[r²SCAN+rVV10] C8H5LiO4 (P2_1/c): electron DOS effective mass = 7.1 m0, effective density of states at the conduction band edge at room temperature = 4.7e+20 cm^-3, energy offset of the second conduction band from the first = 0.00 eV, effective mass of a hole (m*_h) = 2.5 m0, density of states effective mass of holes = 4.8 m0, valence-band effective DOS at room temperature = 2.6e+20 cm^-3
[r²SCAN+U+rVV10] rubidium copper scandium bromide RbCuScBr6 (P1): E_above_hull = 51 meV atom⁻¹, density = 3.95 g/cc
[r²SCAN + SOC] hafnium zirconium selenide HfZr2Se6 (P-31m): valence-band split-off energy = 0.49 eV, spin-splitting energy ΔE (VB) = 0.00 meV, coefficient α of the SOC-induced valence-band spin splitting = 0.00 eV Å, energy separation of the spin-split conduction bands = 0.00 meV, SOC-induced spin-splitting parameter α (conduction band) = 0.00 eV Å
[r²SCAN+rVV10] La5STe4 (I4/mmm): 400–700 nm absorption cross section per volume of a sphere in water in the small-particle limit = 20 μm²/μm³, 700–1350 nm absorption cross section per volume of a sphere in water in the small-particle limit = 22 μm²/μm³
[r2SCAN meta-GGA] Zr3RhIr2Zn3 (P-62m): bulk elastic modulus = 161 GPa
[r²SCAN + SOC] AcB2K3O6 (P-3m1): spin-splitting energy ΔE (VB) = 0.00 meV, coefficient α of the SOC-induced valence-band spin splitting = 0.00 eV Å, energy separation of the spin-split conduction bands = 0.00 meV, SOC-induced spin-splitting parameter α (conduction band) = 0.00 eV Å
[r²SCAN+rVV10] GeOSr3 (Imma): mean atoms-in-molecules (AIM) charge on Sr = 1.34 e, mean atoms-in-molecules (AIM) charge on Ge = -2.46 e, mean atoms-in-molecules (AIM) charge on O = -1.55 e
[r²SCAN+rVV10] C15H13BrN2 (P-1): bulk elastic modulus = 11 GPa
[r2SCAN meta-GGA] nickel aluminum arsenide Ni15Al4As (P4/mmm): volume scaling exponent of the magnetic moment = 1.48, bulk modulus under hydrostatic loading = 203 GPa
[r²SCAN shifted to the HSE06 gap] calcium gadolinium oxide CaGd2O4 (Fd-3m): photon energy hν at the 10 per micron onset of direct absorption = 5.81 eV, direct absorption coefficient at 589 nm = 0.00 per μm, ideal solar cell efficiency η (thickness L = 0.5 μm, direct absorption) = 0.0 %
[r2SCAN meta-GGA] intermetallic Nd3Pd5Sn5 (C2/m), tin-119 Mössbauer spectra: mean IS (vs. CaSnO3 or SnO2) = 1.81 mm/s
[r2SCAN meta-GGA] chromium tantalum sulfide CrTa4S8 (P6_3/mmc): Fermi-level density of states g(E_F) in the presence of SOC = 0.20 per eV per atom, cohesive energy including spin-orbit coupling = 5.64 eV/atom
[r2SCAN meta-GGA] rubidium rhenium fluoride Rb2ReF7 (C2/c): avg. Bader vol. (Rb) = 26.1 Å³, avg. Bader vol. (Re) = 9.6 Å³, avg. Bader vol. (F) = 14.8 Å³
[r2SCAN meta-GGA] calcium palladium fluoride CaPd2F6 (C2/c): conduction-band effective mass normal to the (001) plane = 1.8 m0, electron effective mass along a = 7.1 m0, effective mass of electrons along the crystallographic b axis = 12 m0
[r²SCAN+rVV10] Pb(AsF6)2 (P-4m2): density = 4.31 g/cc
[r²SCAN + SOC] TiNi4Ir (C2/m): magneto-crystalline anisotropy energy density K_MCA = 0.41 MJ/m³, magnetocrystalline energy = 0.060 meV per magnetic atom, magnetic polarization J (spin only) = 0.11 T